Calculated properties

According to HSE06 hybrid DFT, Zr5Al (Cmmm) has an E_form of -0.2 eV/atom.
According to SOGGA, Y3Cu2 (Cmmm) has an E_form of -0.1 eV/atom.